an isolated pair of neutral Rb and Ru atoms, lowest electronic state found, classical scattering by the repulsive part of the potential, by centre-of-mass energy / scalar-relativistic r2SCAN (remark: not checked against measurements) / momentum-transfer cross section at 100 eV: 4.67 Å² / momentum-transfer cross section at 300 eV: 3.02 Å² / momentum-transfer cross section at 1000 eV: 1.68 Å² / momentum-transfer cross section at 3000 eV: 0.873 Å²
free pair of neutral titanium and platinum atoms, lowest electronic state obtained, classical binary collision, repulsive part of the potential only, energy in the centre-of-mass frame / scalar-relativistic ωB97M-V (remark: not checked against measurements) / momentum-transfer cross section at 100 eV: 4.12 Å² / momentum-transfer cross section at 300 eV: 2.69 Å² / momentum-transfer cross section at 1000 eV: 1.55 Å² / momentum-transfer cross section at 3000 eV: 0.834 Å²
free pair of neutral vanadium and germanium atoms, lowest electronic state obtained, classical binary collision, repulsive part of the potential only, energy in the centre-of-mass frame / scalar-relativistic ωB97M-V (remark: not checked against measurements) / momentum-transfer cross section at 100 eV: 3.68 Å² / momentum-transfer cross section at 300 eV: 2.23 Å² / momentum-transfer cross section at 1000 eV: 1.12 Å² / momentum-transfer cross section at 3000 eV: 0.574 Å²
free pair of neutral germanium and lutetium atoms, lowest electronic state obtained, classical binary collision, repulsive part of the potential only, energy in the centre-of-mass frame / scalar-relativistic CCSD(T) (remark: not checked against measurements) / momentum-transfer cross section at 100 eV: 4.55 Å²
an isolated pair of neutral Be and F atoms, lowest electronic state found, classical scattering by the repulsive part of the potential, by centre-of-mass energy / scalar-relativistic Hartree-Fock (remark: not checked against measurements) / momentum-transfer cross section at 100 eV: 1.17 Å² / momentum-transfer cross section at 300 eV: 0.531 Å² / momentum-transfer cross section at 1000 eV: 0.177 Å² / momentum-transfer cross section at 3000 eV: 0.0560 Å²
free pair of neutral strontium and xenon atoms, lowest electronic state obtained, classical binary collision, repulsive part of the potential only, energy in the centre-of-mass frame / scalar-relativistic Hartree-Fock (remark: not checked against measurements) / momentum-transfer cross section at 100 eV: 6.40 Å² / momentum-transfer cross section at 300 eV: 3.70 Å² / momentum-transfer cross section at 1000 eV: 1.92 Å² / momentum-transfer cross section at 3000 eV: 1.01 Å²
free pair of neutral ruthenium and platinum atoms, lowest electronic state obtained, classical binary collision, repulsive part of the potential only, energy in the centre-of-mass frame / scalar-relativistic LDA (remark: not checked against measurements) / momentum-transfer cross section at 100 eV: 4.90 Å² / momentum-transfer cross section at 300 eV: 3.35 Å² / momentum-transfer cross section at 1000 eV: 2.01 Å² / momentum-transfer cross section at 3000 eV: 1.14 Å²
free pair of neutral vanadium and selenium atoms, lowest electronic state obtained, classical binary collision, repulsive part of the potential only, energy in the centre-of-mass frame / scalar-relativistic r2SCAN (remark: not checked against measurements) / momentum-transfer cross section at 100 eV: 3.84 Å² / momentum-transfer cross section at 300 eV: 2.35 Å² / momentum-transfer cross section at 1000 eV: 1.19 Å² / momentum-transfer cross section at 3000 eV: 0.593 Å²
isolated system of two neutral scandium atoms, lowest electronic state obtained, classical binary collision, repulsive part of the potential only, energy in the centre-of-mass frame / scalar-relativistic CCSD(T) (remark: not checked against measurements) / momentum-transfer cross section at 100 eV: 3.38 Å² / momentum-transfer cross section at 300 eV: 1.94 Å² / momentum-transfer cross section at 1000 eV: 0.967 Å² / momentum-transfer cross section at 3000 eV: 0.445 Å²
an isolated pair of neutral Si and Sb atoms, lowest electronic state found, classical scattering by the repulsive part of the potential, by centre-of-mass energy / scalar-relativistic r2SCAN (remark: not checked against measurements) / momentum-transfer cross section at 100 eV: 4.01 Å² / momentum-transfer cross section at 300 eV: 2.40 Å² / momentum-transfer cross section at 1000 eV: 1.25 Å²
free pair of neutral selenium and rubidium atoms, lowest electronic state obtained, classical binary collision, repulsive part of the potential only, energy in the centre-of-mass frame / scalar-relativistic PBE0 (remark: not checked against measurements) / momentum-transfer cross section at 100 eV: 4.67 Å² / momentum-transfer cross section at 300 eV: 2.80 Å² / momentum-transfer cross section at 1000 eV: 1.47 Å² / momentum-transfer cross section at 3000 eV: 0.773 Å²
free pair of neutral sulfur and xenon atoms, lowest electronic state obtained, classical binary collision, repulsive part of the potential only, energy in the centre-of-mass frame / scalar-relativistic ωB97M-V (remark: not checked against measurements) / momentum-transfer cross section at 100 eV: 4.75 Å² / momentum-transfer cross section at 300 eV: 2.80 Å² / momentum-transfer cross section at 1000 eV: 1.38 Å² / momentum-transfer cross section at 3000 eV: 0.655 Å²
an isolated pair of neutral Sc and I atoms, lowest electronic state found, classical scattering by the repulsive part of the potential, by centre-of-mass energy / scalar-relativistic Hartree-Fock (remark: not checked against measurements) / momentum-transfer cross section at 100 eV: 5.14 Å² / momentum-transfer cross section at 300 eV: 3.02 Å² / momentum-transfer cross section at 1000 eV: 1.49 Å² / momentum-transfer cross section at 3000 eV: 0.746 Å²
an isolated pair of neutral H and Cs atoms, lowest electronic state found, classical scattering by the repulsive part of the potential, by centre-of-mass energy / scalar-relativistic PBE0 (remark: not checked against measurements) / momentum-transfer cross section at 100 eV: 1.40 Å² / momentum-transfer cross section at 300 eV: 0.620 Å² / momentum-transfer cross section at 1000 eV: 0.221 Å² / momentum-transfer cross section at 3000 eV: 0.0715 Å²
free pair of neutral aluminum and selenium atoms, lowest electronic state obtained, classical binary collision, repulsive part of the potential only, energy in the centre-of-mass frame / scalar-relativistic Hartree-Fock (remark: not checked against measurements) / momentum-transfer cross section at 100 eV: 3.37 Å² / momentum-transfer cross section at 300 eV: 1.90 Å²
an isolated pair of neutral H and N atoms, lowest electronic state found, classical scattering by the repulsive part of the potential, by centre-of-mass energy / scalar-relativistic ωB97M-V (remark: not checked against measurements) / momentum-transfer cross section at 100 eV: 0.379 Å² / momentum-transfer cross section at 300 eV: 0.142 Å² / momentum-transfer cross section at 1000 eV: 0.0333 Å²
free pair of neutral titanium and cesium atoms, lowest electronic state obtained, classical binary collision, repulsive part of the potential only, energy in the centre-of-mass frame / scalar-relativistic LDA (remark: not checked against measurements) / momentum-transfer cross section at 100 eV: 4.80 Å² / momentum-transfer cross section at 300 eV: 2.91 Å² / momentum-transfer cross section at 1000 eV: 1.48 Å² / momentum-transfer cross section at 3000 eV: 0.762 Å²
isolated system of two neutral chlorine atoms, lowest electronic state obtained, classical binary collision, repulsive part of the potential only, energy in the centre-of-mass frame / scalar-relativistic r2SCAN (remark: not checked against measurements) / momentum-transfer cross section at 100 eV: 3.29 Å² / momentum-transfer cross section at 300 eV: 1.92 Å² / momentum-transfer cross section at 1000 eV: 0.829 Å² / momentum-transfer cross section at 3000 eV: 0.356 Å²
free pair of neutral fluorine and titanium atoms, lowest electronic state obtained, classical binary collision, repulsive part of the potential only, energy in the centre-of-mass frame / scalar-relativistic LDA (remark: not checked against measurements) / momentum-transfer cross section at 100 eV: 2.11 Å² / momentum-transfer cross section at 300 eV: 1.24 Å² / momentum-transfer cross section at 1000 eV: 0.611 Å² / momentum-transfer cross section at 3000 eV: 0.254 Å²
an isolated pair of neutral Zn and Sn atoms, lowest electronic state found, classical scattering by the repulsive part of the potential, by centre-of-mass energy / scalar-relativistic Hartree-Fock (remark: not checked against measurements) / momentum-transfer cross section at 100 eV: 4.47 Å² / momentum-transfer cross section at 300 eV: 2.88 Å² / momentum-transfer cross section at 1000 eV: 1.56 Å² / momentum-transfer cross section at 3000 eV: 0.824 Å²
free pair of neutral sulfur and indium atoms, lowest electronic state obtained, classical binary collision, repulsive part of the potential only, energy in the centre-of-mass frame / scalar-relativistic PBE0 (remark: not checked against measurements) / momentum-transfer cross section at 100 eV: 4.00 Å² / momentum-transfer cross section at 300 eV: 2.43 Å² / momentum-transfer cross section at 1000 eV: 1.29 Å²
free pair of neutral sodium and potassium atoms, lowest electronic state obtained, classical binary collision, repulsive part of the potential only, energy in the centre-of-mass frame / scalar-relativistic ωB97M-V (remark: not checked against measurements) / momentum-transfer cross section at 100 eV: 2.93 Å² / momentum-transfer cross section at 300 eV: 1.49 Å² / momentum-transfer cross section at 1000 eV: 0.683 Å² / momentum-transfer cross section at 3000 eV: 0.277 Å²
isolated system of two neutral niobium atoms, lowest electronic state obtained, classical binary collision, repulsive part of the potential only, energy in the centre-of-mass frame / scalar-relativistic MP2 (remark: not checked against measurements; far from CCSD(T), as second order isn't enough) / momentum-transfer cross section at 100 eV: 4.40 Å² / momentum-transfer cross section at 300 eV: 2.99 Å² / momentum-transfer cross section at 1000 eV: 1.71 Å²
isolated system of two neutral zinc atoms, lowest electronic state obtained, classical binary collision, repulsive part of the potential only, energy in the centre-of-mass frame / scalar-relativistic MP2 (remark: not checked against measurements; less sure, as one determinant describes the pair poorly) / momentum-transfer cross section at 300 eV: 2.29 Å²